Calculated properties

formula & symmetry & method & bulk elastic modulus [GPa] \\
\hline
Ca₃Zr₂SnN₆ & C2/m & DFT-r2SCAN & 167 \\